Calculated properties

Task: estimate the r²SCAN result for vacancy-mediated Ir diffusion in TiSi (titanium monosilicide) (Pnma, #62) (substituting for Ti, with an Ti vacancy partner, cell setting b < c < a) (remark: not checked against measurements; activation energies built on it missed their lab check).
Answer: migration energy along [010] 3.32 eV and Em (3D), upper bound 3.77 eV

Q: What does LAK on r²SCAN geometries give for an H atom (of a hydroxyl; nearest O at 0.993 and 1.82 Å; its O has In at 2.17 Å (which has 5 O), In at 2.37 Å (6 O), In at 2.55 Å (6 O)) at interstitial H (charge +1; as a hydroxyl; nearest metals In at 2.4 Å, Zn at 2.6 Å, In at 2.6 Å, In at 2.9 Å and Ga at 3.0 Å) in amorphous In-Ga-Zn-O (In:Ga:Zn = 3:1:1) (remark: such values missed their lab check, which had only other elements; a learned potential made the glass)?
A: The nuclear quadrupole coupling constant C_Q of ²H is 0.211 MHz and the quadrupole asymmetry parameter η is 0.13.

Q: What does HSE06 give for Ca on La's site next to interstitial H in rhombohedral LaAlO3 (R-3c) (in its lowest form at each charge) (remark: rough, as the host's stress is far from linear; the pair may not be bound; not checked against measurements)?
A: The V_rel (q = -2, EF = VBM) is 5.1 Å3, the defect relaxation volume in charge state -2 at EF = E_CBM is 8.0 Å3, the rate of change of the formation energy with equibiaxial tensile strain in (001), charge -2, Fermi level at the top of the valence band is -8 meV/%, the lowest slope of formation energy vs. tensile strain among defect orientations, uniaxial stress along [100], charge -2, Fermi level at the valence band maximum is -139 meV/% and the formation energy change per unit tensile strain under [100] uniaxial stress, highest value over orientations, q = -2, EF at the valence band maximum is 69 meV/%.

Q: What does RPBE//rev-vdW-DF2 give for the reaction H2* → 2 H* on Rh(111) precovered with 7.9 NH per nm² (1.01 nm² cell) (remark: the layer rearranges into a higher form than its reference, and a lower one may exist; it binds differently on the clean surface)?
A: The difference in gas-referenced transition-state energy between the covered and clean surfaces (covered − clean) is 0.88 eV.

Task: estimate the HSE06 result for a complex of a Ta-on-Hf substitution and a Lu-on-Hf substitution in monoclinic hafnium oxide (charge -1, spin 1/2, about C1 symmetry, nucleus: Hf with 7 O at 2.01 to 2.27 Å, 3.39 Å from the atom with the most spin).
Answer: site spin magnetisation (Voronoi-cell integration) 0.010 electrons and atomic d spin population ρd (PAW sphere) 0.009 electrons

Q: What does RPBE on rescaled rev-vdW-DF2 geometries give for subsurface O interstitial in Cu(111) (weakest-bound O at 9.9 atoms/nm² (5/cell), most stable site at 2.15–4.3 Å depth, others still adsorbed) (remark: the same calculation in rev-vdW-DF2 missed its lab check on pure metals; the layer reconstructs the surface, and other reconstructions may be lower; a whole plane shifted sideways, so it may depend on the slab's size; metastable, as a structure with a displaced host atom lies lower; reference state: metastable, as a structure with a displaced host atom lies over 1 eV lower)?
A: The ΔE relative to on-surface O is -0.44 eV.

Task: estimate the transition-state theory with Eckart tunneling on r²SCAN-D4//ωB97X-D3(BJ) result for the gas-phase formation of GeCl2I2 and HCl from GeCl3I and HI by protonolysis (remark: the same calculation in ωB97M-V missed its lab check on rates).
Answer: log10 of the high-pressure-limit rate constant (cm³ molecule⁻¹ s⁻¹) at 100 °C -29.6, log10 of the high-pressure-limit rate constant (cm³ molecule⁻¹ s⁻¹) at 200 °C -26.2, log10 of the high-pressure-limit rate constant (cm³ molecule⁻¹ s⁻¹) at 300 °C -23.9 and log10 of the high-pressure-limit rate constant (cm³ molecule⁻¹ s⁻¹) at 400 °C -22.2

Q: What does r²SCAN with a full core hole give for an O atom (neighbours Zn at 1.99 Å (which has 4 O), Zn at 2.04 Å (4 O), In at 2.11 Å (4 O), In at 2.23 Å (6 O)) in amorphous In-Ga-Zn-O (In:Ga:Zn = 2:1:1) (defect-free, melt-quenched sample 8, broadened by 1 eV, energy scale aligned to the experimental peak of ZnO) (remark: such values missed their lab check; a learned potential made the glass)?
A: The oxygen K-edge XAS onset (0.25 Mb cross-section threshold) is 532.22 eV, the E_centroid (O K-edge XAS, 528–548 eV) is 538.07 eV and the O K-edge XAS peak position (only peak) is 535.3 eV.

Q: What does r²SCAN on HSE06 geometries give for Pt on Ga's site in zinc-blende GaP (F-43m) (charge -2, spin 1/2, about Cs symmetry, nucleus: P with 3 Ga at 2.31 to 2.32 Å and 1 Pt at 2.33 Å, 2.33 Å from the atom with the most spin) (remark: the isotropic part lacks core polarization)?
A: The A_iso(³¹P) is -8.01 MHz and the b(³¹P) (A∥ = a + 2b) is 5.07 MHz.

Q: What does r²SCAN give for an O atom (bonded to 4 Zn; 3.15 Å from the defect) at an O vacancy holding two H (charge +2; as one H on metal and a hydroxyl; the missing O was bonded to 4 Zn; nearest metals Zn at 1.9 Å, Zn at 2.0 Å, Zn at 2.4 Å, Zn at 2.7 Å and Zn at 3.5 Å) in amorphous Ga-Zn oxide (Ga:Zn = 1:5) (remark: such values missed their lab check; a learned potential made the glass)?
A: The ¹⁷O NMR quadrupolar coupling parameter C_Q is -2.57 MHz and the quadrupole asymmetry parameter η is 0.79.

Task: estimate the B2GP-PLYP-D3(BJ)//ωB97X-D3(BJ) result for the removal of one fluorine atom from an isolated WF5(NiPr2) molecule to leave WF4(NiPr2) (remark: not checked against measurements).
Answer: BDE at 0 K 4.49 eV

Task: estimate the rev-vdW-DF2 result for a bilayer of GaSe-type Ga2SSe (S-Ga-Ga-Se from the bottom) on GaS in AbbA BccB stacking (stacking written from the bottom layer up, anion sites capitalized, lattice mismatch fully accommodated by strain) (remark: not checked against measurements; sensitive to the choice of valence shells).
Answer: interlayer spacing d (between the facing atomic planes) 3.110 angstrom